crystal, space group, case, functional, remark, result
an O vacancy with added F near the interface of orthorhombic Hf0.5Zr0.5O2(100) on amorphous SiO2, -, 5.7 Å into the amorphous SiO2 from interface 1, HSE06 hybrid DFT, one site in one model; not checked against measurements, binding energy (positive if bound) relative to interstitial F 5.9 Å into the amorphous SiO2 (Fermi level at the CBM of orthorhombic Hf0.5Zr0.5O2) 0.08 eV
diamond cubic elemental silicon, -, "Se-Te pair (Se_Si–Te_Si), charge 0, atom: Te with 3 Si at 2.57 Å and 1 Se at 3.26 Å, part of the defect", PBEsol ΔSCF on r²SCAN geometries, "such values missed their lab check, which had only other elements; one k-point can split like atoms by about 0.3 eV; less sure, as charge may have moved towards the hole", core-level Te 3d binding-energy shift (relative to Te on Si's site at charge +2) -1.48 eV
"Si-substituted AlAs (F-43m, 3.12% Si occupancy on the Al site, 6.8×10²⁰ cm⁻³)", -, "neutral dopants on a regular lattice, r2SCAN cell of the dopant-free crystal, SOC off", HSE06 on r²SCAN geometries, not checked against measurements, Fermi level above the conduction band edge 0.308 eV
H in place of one Rh atom in the top plane of the stepped Rh(211) surface, -, "H sits at the side of the vacancy, whose formation is included", rev-vdW-DF2, -, height of H above the clean surface's top atoms 0.33 Å; displacement of H from the lattice site 1.73 Å; distance from H to the nearest Rh 1.76 Å; Bader charge of H -0.14 e; largest displacement of a host atom 0.09 Å
amorphous In-Zn oxide (In:Zn = 2:1), -, "O atom (bonded to 2 In and 1 Zn; 3.84 Å from the defect) at interstitial H (charge +1; as a hydroxyl; nearest metals In at 2.6 Å, In at 2.7 Å, In at 3.0 Å, In at 3.1 Å and In at 3.1 Å)", r2SCAN meta-GGA, such values missed their lab check; a learned potential made the glass; includes a lasting rearrangement of the glass, quadrupole coupling C_Q of ¹⁷O -2.52 MHz; field-gradient asymmetry η 0.58
bare zinc-blende ZnS(110), -, "etch step SOCl2(g) → Cl (on 1 Zn) + SOCl (on 1 S) (SOCl2 breaking its S-Cl bond), 1.22 nm² cell", transition-state theory on rev-vdW-DF2//r²SCAN+rVV10, not checked against measurements; the saddle may be that of another motion, "log10 of the rate of crossing the barrier in s⁻¹ (from the gas at 1 Torr, per free site, 250 °C) 4.2; log10 of the rate of crossing the barrier in s⁻¹ (from the gas at 1 Torr, per free site, 600 °C) 3.1; log10 of the rate constant of crossing the barrier in s⁻¹ (from the adsorbed state, 25 °C) 9.4; log10 of the rate constant of crossing the barrier in s⁻¹ (from the adsorbed state, 250 °C) 10.9; log10 of the rate constant of crossing the barrier in s⁻¹ (from the adsorbed state, 600 °C) 11.7"
the reaction MoO2(acac)2* → MoO2(CH3C(O)CHC(CH2)O)(acac)* + H* on Mo(111), -, acac: acetylacetonate, rev-vdW-DF2, -, C-H distance in the transition state (breaking bond) 1.55 Å; magnitude of the transition state's imaginary frequency (rigid slab) 986 cm-1; net Bader charge on the adsorbate in the transition state -3.04 e; zero-point correction to the forward barrier -0.12 eV
Mo-for-Al substitution at the CSL interface of Al3Sc(111) and WC-type TaN(0001) (N-terminated), -, "A = 0.87 nm² per solute, coincidence lattice of 1:4 surface meshes, azimuthal rotation 0°, TaN strained by -1.6% and -1.6%", r2SCAN meta-GGA, "this method missed its lab check; an idealized interface, with no sites tried inside the TaN; a lower, rearranged form isn't counted; the conductor would break within itself first; the fracture surfaces are metastable", Rice-Wang change in the work of separation per solute atom (negative if embrittling) (solute on the Al3Sc fracture surface) 0.33 eV; change in the work of separation per area (solute on the Al3Sc fracture surface) 0.06 J/m²
In adatom on freestanding monolayer 1T-ZrS2, -, -, dielectric-dependent range-separated hybrid r²SCAN, "a shallow level, mostly set by the cell's size; depends on the cell's size; such values missed their lab check", transition level above valence band (+1/0) 2.19 eV; transition level below conduction band (+1/0) 0.67 eV; transition level relative to the vacuum level (+1/0) -5.32 eV
"dangling bond on an O atom bonded to three Hf, near the interface between amorphous HfO2 and 1L MoS2", -, "1.4 Å into the amorphous HfO2 from interface 2, total charge 0, reaction: O-H → bare O + H on a nearby anion", RPBE + transition-state theory with a kT/h prefactor, one path at one site in one model; not checked against measurements, log10 of the zero-point-corrected forward rate per second (at 125 °C) 10.3; log10 of the zero-point-corrected forward rate per second (at 400 °C) 11.6; log10 of the zero-point-corrected reverse rate per second (at 125 °C) 10.2; log10 of the zero-point-corrected reverse rate per second (at 400 °C) 11.6
alpha-gallium mononitride, -, "B-Li pair (B_Ga–Li_Ga), net magnetization 1 μB (q = -1), 0 μB (q = -2)", DD-r²SCAN, -, transition level above valence band (-1/-2) 1.68 eV; transition level below conduction band (-1/-2) 2.01 eV
"bare, unpassivated (110) In0.5Ga0.5As", -, "O atom (bonded to Mo, and to Ga of the surface) of intact adsorbed MoO2Cl2, surface concentration Γ = 0.69 nm⁻²", HSE06 ΔSCF on r²SCAN+rVV10 geometries, "not checked against measurements; the alloy is an ordered stand-in; less sure, as electrons probably drifted into a level that the hole pulls down", core-level O 1s binding-energy shift (relative to O bonded to Mo in gaseous MoO2Cl2) -2.50 eV
4H-SiC (P63mc) with Tl on 2.78% of the C sites (1.3×10²¹ cm⁻³), -, "periodic array of neutral dopants, site beside 4 Si (hexagonal), at the undoped r2SCAN lattice, site symmetry 3m, no spin-orbit coupling", LAK on r²SCAN geometries, "not checked against measurements; another form is close in energy, and other methods may prefer it", shift on doping of the lowest level into which the conduction band edge splits (majority spin) -0.123 eV; spectral weight of the lowest level into which the conduction band edge splits (majority spin) 58 %; shift on doping of the second-lowest level into which the conduction band edge splits (majority spin) 0.111 eV; spectral weight of the second-lowest level into which the conduction band edge splits (majority spin) 26 %
RuHF4 adsorbed on the Al/Ru-terminated RuAl(110) surface, -, -, r²SCAN+rVV10//rev-vdW-DF2, the same calculation in rev-vdW-DF2 missed its lab check; the slab's lower magnetic state isn't used, "formation energy (against Ru(s), HF(g) and H2(g)) -1.58 eV"
cubic yttrium sesquioxide, -, "Hf-N pair (Hf_Y–N_O), charge -1, spin 1/2, on the Y site with 6 O at a mean 2.28 Å, about C1 symmetry, nucleus: O with 4 Y at 2.22 to 2.29 Å, 4.16 Å from the atom with the most spin", HSE06 hybrid DFT, -, net p spin on the atom (in its PAW sphere) 0.013 electrons
H interstitial close to the Si(111)/Si3N4 interface, -, "d = 3.1 Å from interface 2 into a-Si3N4, bonding: 2 Si (q = +1), 1 Si (q = -1)", HSE06 hybrid DFT, one site in one model, "net spin moment (charge state +1) 0.00 μB; length of the H atom's shortest bond, to Si (charge state +1) 1.608 Å; intrinsic atomic orbital (IAO) charge of the H atom (charge state +1) -0.11 e"
wurtzite aluminium nitride, -, "Al self-interstitial, charge state +3, Cs symmetry", PBEsol at r²SCAN's lattice, -, bond length Al-N (the shortest at the defect) 1.834 Å
reaction CoCl2* + H* → CoCl* + HCl* on Si-terminated CoSi2(111) precovered with 10.8 H per nm², -, surface cell area 1.12 nm², optB88-vdW//rev-vdW-DF2, this method puts whole depositions too far uphill, reaction energy (each species adsorbed separately) 0.95 eV
Pt, Fm-3m, "free-standing 0.68 nm thick (111) film, 3 atomic layers, with 7.5 N atoms/nm² adsorbed in an ordered layer on the top face", RPBE on rescaled PBEsol geometries, this method missed its lab check on elements' work functions, work function (mean of the top and bottom faces) 5.89 eV
W(110) bearing 0.5 ML O at threefold hollow sites in a (2×1) arrangement, -, "band of the rock of CH3 bonded to Si (mixed with the antisymmetric Si-C stretch of CH3 bonded to Si; the 2nd highest in wavenumber of 3 such; 2 modes per cell) at the reacting site after the step SiMe3(NMe2) → SiMe3* + NMe2*, cell area 1.1 nm²", r²SCAN+rVV10, the product may have lower forms, share of the named motion in the band 51 %
trigonal Ni2Al3, "P-3m1, no. 164", "Ir diffusion by exchange with a vacancy, occupying the Al lattice site, associated with a missing Al atom", PBEsol on r²SCAN geometries, the same calculation in r2SCAN missed its lab check, activation energy of diffusion at a fixed vacancy concentration 1.05 eV
SiH3SiH2(ads) on NbSi2(10-12) with Si termination and a precoverage of 13.7 Si/nm², -, surface cell area 1.53 nm², RPBE//rev-vdW-DF2, the same calculation in rev-vdW-DF2 missed its lab check on clean surfaces; an adsorbed state may be short-lived; the layer has a lower arrangement that the search missed; the clean surface was searched harder than the layer, change in adsorption energy from the clean surface (positive if weaker) 0.29 eV
"amorphous mixed oxide of indium, gallium and zinc in the atomic proportions 1:1:2", -, "Ga atom (bonded to 4 O; 3.00 Å from the defect) at an O vacancy (charge +2; the missing O was bonded to 2 In, 1 Ga and 1 Zn; nearest metals In at 2.3 Å, Zn at 2.5 Å, Ga at 2.8 Å, In at 2.8 Å and Ga at 3.0 Å)", r2SCAN meta-GGA, "not checked against measurements; a learned potential made the glass; without the cell's charged background, about 0.2 eV higher per unit of positive charge; with the core hole its sign may differ", initial-state Ga 1s binding-energy shift (relative to its element's mean in the defect-free film) 0.00 eV; initial-state Ga 1s binding-energy shift (relative to the same atom without the defect) 0.10 eV
OH-terminated m-HfO2(001) (7.6 bridging OH nm⁻²), -, "O atom (in MoO2; bonded to Mo) of the adsorbed product of the step O-H* + O-MoO2Cl* → (O)2MoO2* + HCl (earlier: MoO2Cl2 binds at O-H and loses Cl as HCl), surface concentration Γ = 0.95 nm⁻²", PBEsol ΔSCF on r²SCAN+rVV10 geometries, not checked against measurements; the product may have lower forms, core-level O 1s binding-energy shift (relative to O bonded to Mo in gaseous MoO2Cl2) -2.64 eV
BN, F-43m, "Au migration by the interstitial mechanism, path: the lowest for long-range travel, charge +1", HSE06 hybrid DFT, not checked against measurements, migration barrier 3.76 eV; migration volume (positive if pressure raises the barrier) 2.5 Å³; slope of the migration barrier with tensile biaxial strain in the (001) plane (minimum over orientations) -122 meV/%; slope of the migration barrier with tensile biaxial strain in the (001) plane (maximum over orientations) -71 meV/%; slope of the migration barrier with tensile strain under uniaxial stress along [110] (minimum over orientations) -311 meV/%; slope of the migration barrier with tensile strain under uniaxial stress along [110] (maximum over orientations) 239 meV/%
Si at the Σ13 (431)[-111] symmetric tilt grain boundary in fcc Cu, -, 1.02 solute atoms per nm², GGA-PBEsol, the same calculation in r2SCAN missed its lab check, segregation energy from its most stable site in bulk Cu (negative if bound) (most stable site) -0.36 eV
Ge on Si's site near the interface of amorphous SiO2 on amorphous InGaZnO4, -, "2.4 Å into the amorphous SiO2 from interface 2, at a site bonded to 4 O", HISS, one site in one model; shallow levels aren't counted, stable charge across the gap of amorphous InGaZnO4 0.00 e
"hydroxylated α-cristobalite SiO2(101) (single silanols, 4.9 OH/nm²)", -, "reaction O-SiH2(NHtBu)* + HCOOH → O-SiH2(O2CH)* + tBuNH2 (co-reactant's ligand exchange; following O-H* + SiH2(NHtBu)2 → O-SiH2(NHtBu)* + tBuNH2; the grafted Si is bonded to one O of the surface), 1.63 nm² supercell", HSE06-D3(BJ)//r²SCAN+rVV10 with a CCSD(T) cluster correction, r2SCAN+rVV10 missed its lab check on barriers; a barrierless path may exist; a higher saddle may lie on the way; a lower path may exist; the saddle covers only a later part of the step, "activation barrier (from the adsorbed state) 0.41 eV; transition-state energy (relative to the separated reactants) -0.32 eV; overall barrier (largest rise from any state to a later one, desorption included) 0.69 eV"
"amorphous mixed oxide of indium, gallium and zinc in the atomic proportions 2:3:1", -, "O atom (neighbours Ga at 1.89 Å (which has 4 O), Ga at 1.93 Å (5 O), In at 2.23 Å (6 O), In at 2.51 Å (5 O); 3.37 Å from the defect) at an O vacancy holding one H (charge +1; as H on metal; the missing O was bonded to 1 In, 1 Ga and 2 Zn; nearest metals Zn at 1.9 Å, Zn at 2.0 Å, Ga at 2.1 Å, In at 2.4 Å and In at 3.3 Å)", HSE06 ΔSCF on r²SCAN geometries, "not checked against measurements; a learned potential made the glass; without the cell's charged background, about 0.2 eV higher per unit of positive charge", core-level O 1s binding-energy shift (relative to its element's mean in the defect-free film) 0.45 eV
AlH(CH3)2Cl* → AlH(CH3)2* + Cl* on the Al-terminated NiAl(100) surface, -, -, rev-vdW-DF2, this method puts whole depositions too far uphill; a bond is so stretched that an adsorbate may be little more than its pieces, reaction energy (each species adsorbed separately) -0.16 eV
polar Pca2₁ HfO2 with cation-site fractions of 6.25% Y and 6.25% Nb, -, "(001)-oriented film at -2% biaxial strain, single Hf28Y2Nb2O64 special quasirandom structure, lowest unconstrained polarization-switching path found for 32 formula units", HSE06 on r²SCAN+rVV10 geometries, -, calculated band gap (at the transition state) 4.70 eV
reaction TiCpCl3* → TiCpCl2* + Cl* on Si-terminated C54-TiSi2(111) precovered with 7.3 CH3 per nm², -, surface cell area 1.36 nm², harmonic transition-state theory on RPBE//rev-vdW-DF2, "the barrier may be too high, as the path starts above the reactants' lowest state; the surface itself rearranges; counts from the reactant's rearranged layer; the top may be too high, as its layer is in a higher form than the reactant's; may include a further rebuilding of the surface; may be too fast, as any rise to the separated fragments isn't counted", "log10 of the reaction probability per collision from the gas (300 °C, if the layer doesn't block it) -26.1"